First-principles data

According to HSE03, the (100) surface of MgIrGe (P4/nmm) (12.2 Å film) has a computed band gap of 0.00 eV.
According to r²SCAN, the KTlI2(11-20) surface (#166) (film 7.4 angstroms in thickness) has an ionization potential of 5.21 eV.
According to HSE, Pd2SnSe3 (#164) (remark: doubtful: it includes the strain energy of another functional's geometry) has an energy of formation of -0.41 eV per atom.
At the r2SCAN+SOC level, the Ag4SiO4(001) surface (#86) (film 9.3 angstroms in thickness) shows an ionization potential of 6.29 eV.
According to PET-OMat-S (machine-learned potential), Sc4Ag2CuAl (#166) has an elastic constant C44 of 29.65 GPa, a Poisson's ratio (Hill average) of 0.318, a longitudinal speed of sound in a polycrystal of 4.889 km/s, a transverse speed of sound in a polycrystal of 2.526 km/s and an elastic Debye temperature of 313.1 K.
At the HSE level, the Mg3ZnAl(100) surface (#12) (film 10.4 angstroms in thickness) shows a computed band gap of 0.00 eV.
At the HSE level, the LiMgBN2(100) surface (#119) (film 15.1 angstroms in thickness) shows a surface energy of 0.72 J/m².
According to r2SCAN+SOC, the (0001) surface of Ta3W (R-3m) (4.7 Å film) has a work function of 3.66 eV.
According to AM05, Rb5CuSb2 (#166) has a volume of 39.7 Å³ per atom.
At the r²SCAN level, Co_Pt (site 1 of 4) in Pt9ZnIn2 (#123) (1 of 18 replaced) shows a density of states within about 0.4 eV of the Fermi level of 0.647 states/eV per atom, a spin polarisation near the Fermi level of 0.97 %, a net spin moment of the cell of 1.913 μB and a largest spin moment on one atom of 2.101 μB.
At the HSE level, the RbLi2SbBr6(11-20) surface (#148) (film 10.3 angstroms in thickness) shows an electron affinity of 3.56 eV.
According to r2SCAN+D3(BJ)-ATM+SOC, Hf6Ta4Ga5Ge (#12) (near configuration) (remark: doubtful: it includes the strain energy of another functional's geometry) has an interaction energy of the pair (negative for attraction) of 0.044 eV.
At the r2SCAN0 level, CaPb2SnTe4 (#10) shows a computed band gap of 1.66 eV.
At the HSE level, the Sr2NH(11-20) surface (#166) (film 13.2 angstroms in thickness) shows a surface energy of 0.94 J/m².
According to GW (G0W0@r2SCAN), O_i⁰ in Cs2MgH4 (#139) (63 atoms/cell) has a computed widest gap near the Fermi level of 5.163 eV and a computed gap between filled and empty levels of 5.163 eV.
According to OFR2, Au substituting for Cd (site 4 of 4) in Cd4ZnS4Te (R3m) (1 in 16) (remark: doubtful: it includes the strain energy of another functional's geometry) has a substitution energy of 2.13 eV.
According to HSE12, the Ag3PSe4(100) surface (#31) (film 7.8 angstroms in thickness) (remark: doubtful: it includes the strain energy of another functional's geometry) has a surface energy of 0.17 J/m².
According to HSE, the YFeF6(100) surface (#12) (film 10.5 angstroms in thickness) (remark: doubtful: it includes the strain energy of another functional's geometry) has a surface energy of 0.92 J/m².
According to PET-OMat-S (machine-learned potential), LaFeCN (P4/nmm) (remark: without LO-TO splitting) has a top optical phonon of 807 cm⁻¹.
According to TM, Yb3GdCu8 (#115) (remark: 4f moments left out) has a density of states within about 0.4 eV of the Fermi level of 0.622 states/eV per atom, a spin polarisation near the Fermi level of -3.74 % and a largest spin moment on one atom of 6.858 μB.
According to GGA-PBEsol, Ne_i⁰ in ScAsO3 (#160) (35-atom host supercell, chemical potentials taken from the elemental phases) has a defect formation energy of 0.86 eV.
At the PET-MAD-S 1.6 (machine-learned potential) level, Cu_Mo (12-fold site) in Mo3B2 (#127) (1 of 18 replaced) shows a substitution energy of 0.28 eV.
At the r²SCAN level, the (100) surface of H2V2O5 (C2/m) (11.9 Å film) shows a net moment of 0.22 μB per atom.
At the HSE level, a neutral H interstitial in Ti8AlC4 (C2/m) (26-atom cell, from the pure elements) (remark: doubtful: it includes the strain energy of another functional's geometry) shows a defect formation energy of -0.58 eV.